compound	space group	system	theory	remark	result
Mg2LaTaO6	R-3	-	DFT-PBEsol	doubtful	electron band mass 1.11 m0
RbOH	Cmcm	+4.5% shear strain between [010] and [001]	optB86b-vdW	-	electron band mass 0.44 m0
GaAlAsSb	P3m1, trigonal	ε = +3.6% along [1-100], all other strain components zero	DFT (LDA)	-	total energy per atom referenced to zero strain 10.53 meV atom⁻¹; stress along the uniaxial loading direction (positive for tension) 3.661 GPa
Na3SbO4	I-43m, cubic	-	HSE06@PBE	-	calculated lowest direct bandgap 4.092 eV
CdMg2O3	P3m1	-	RPBE	-	enthalpy of formation -1.92 eV per atom
ordered Sn0.5Si0.5O2	Imm2, orthorhombic	at p = 7.5 GPa	DFT-r2SCAN	doubtful	reciprocal of the direction-averaged inverse hole effective mass 3.942 m0
BaCaHfZrO6	I-4, tetragonal	-	DFT-PBEsol	-	volume per atom 13.7 Å3/atom
LaCuSbCl	R3m	-	revPBE	-	electron band mass 1.70 m0